{"compound": "monoclinic MoO(PO4)", "space_group": "Cc, #9", "method": "r²SCAN+U", "net magnetic moment μ [μB per atom]": 0.0}
{"compound": "monoclinic LaLu31O32(O2)16", "space_group": "Cm, #8", "method": "r2SCAN meta-GGA", "net magnetic moment μ [μB per atom]": 0.0}
{"compound": "tetragonal Y4Mg3Zn", "space_group": "P4/mmm, #123", "method": "r2SCAN meta-GGA", "elongation of the equilibrium crystal habit": 1, "Wulff shape flatness": 1.055, "fractional area of the dominant set of symmetry-equivalent faces on the Wulff polyhedron [%]": 45, "average surface energy γ_avg of the Wulff particle [J m⁻²]": 1.03, "formation energy of a 5-nanometer particle [eV atom⁻¹]": 0.039, "sphericity of the equilibrium crystal shape": 0.95}
{"compound": "Ba8Zn7Rh(CO3)8F16", "space_group": "Pm", "method": "r2SCAN meta-GGA", "cell volume per atom [A^3/atom]": 13}
{"compound": "monoclinic VP4", "space_group": "C2/c, #15", "method": "r2SCAN meta-GGA", "modulus of rigidity (G) [GPa]": 62, "E [GPa]": 148}
{"compound": "tetragonal HfZr2Si2", "space_group": "P4/mbm, #127", "method": "r²SCAN+rVV10", "ΔE_f [eV atom⁻¹]": -0.9}
{"compound": "orthorhombic Pd3Se (112) surface", "space_group": "Cmcm, #63", "method": "r2SCAN meta-GGA", "E_surf [J m⁻²]": 0.8}
{"compound": "orthorhombic Li2PtO2", "space_group": "Immm, #71", "method": "r2SCAN meta-GGA", "K_0 [GPa]": 103}
{"compound": "orthorhombic GaAlO2", "space_group": "Ima2, #46", "method": "r2SCAN meta-GGA", "ΔE_f [eV atom⁻¹]": -2.2}
{"compound": "orthorhombic Zr3GeSi (100) surface", "space_group": "Cmmm, #65", "method": "r2SCAN meta-GGA", "E_surf [J m⁻²]": 2.2}
{"compound": "cubic HfRu3B (111) surface", "space_group": "Pm-3m, #221", "system": "slab: large", "method": "r2SCAN meta-GGA", "r2SCAN-calculated adsorption energy E_ads for CO [eV]": -2.69}
{"compound": "rhombohedral NaBiSe2 (21-34) surface", "space_group": "R-3m, #166", "method": "r2SCAN meta-GGA", "E_surf [J m⁻²]": 0.4}
{"compound": "hexagonal GdZnGa", "space_group": "P63/mmc, #194", "method": "r2SCAN meta-GGA", "K_0 [GPa]": 77}
{"compound": "orthorhombic WPd2", "space_group": "Immm, #71", "system": "neutral palladium vacancy", "method": "r2SCAN meta-GGA", "net moment change per monovacancy (ΔM_vac) [μB]": 0.00}
{"compound": "rocksalt-derived Mg2NbN3", "space_group": "C2/m, #12", "method": "HSE06 hybrid DFT", "theoretical E_gap [eV]": 1.8}
{"compound": "cubic Li2NiSi (110) surface", "space_group": "F-43m, #216", "system": "no spin", "method": "r2SCAN meta-GGA", "work function φ [eV]": 3.8}
{"compound": "orthorhombic Sc2Mo3O12", "method": "NEVPT2", "Cr³⁺ ⁴T2 band energy [eV]": 1.877, "Cr³⁺ ⁴T1(F) band energy [eV]": 2.87}
{"compound": "V6Si5", "space_group": "Ibam", "method": "DFT (PBEsol)", "modulus of rigidity (G) [GPa]": 128, "E [GPa]": 317}
{"compound": "AgGaTeSe", "space_group": "I212121", "method": "r2SCAN meta-GGA", "ΔE_f [eV atom⁻¹]": -0.4}
{"compound": "CaF2", "space_group": "Pnma", "system": "interstitial Mg", "method": "r²SCAN, against HSE06's band edges", "E_C − E_D [eV]": 1.87, "defect acceptor level above the valence band edge [eV]": 9.20, "depth of the defect's deepest level from the nearer band edge [eV]": 1.87}
{"compound": "YAlSe3", "space_group": "Pm", "method": "QSGW with the vertex", "fundamental gap from vertex-corrected quasiparticle self-consistent GW [eV]": 3.29, "minimum vertical gap E_g,dir at the vertex-corrected QSGW level [eV]": 3.35}
{"compound": "LiCrTiO4", "space_group": "Imma", "method": "r²SCAN+U", "highest magnetic moment on any atom [μB]": 2.40, "volume magnetization μ_0M [T]": 0.00, "min(E_non-FM) − E_FM [meV per magnetic atom]": -22}
{"compound": "monoclinic LiCdInSe3 (010) surface", "space_group": "Cm, #8", "method": "r²SCAN+rVV10", "ionization energy [eV]": 6.1}
{"compound": "cubic Tl6CdBr8 (100) surface", "space_group": "Fm-3m, #225", "method": "r²SCAN+rVV10", "remark": "from the mean of two faces 0.4 eV apart", "CBM depth below vacuum (semi-local functional) [eV]": 3.11, "depth of the valence band maximum below the vacuum level in semilocal DFT [eV]": 5.61}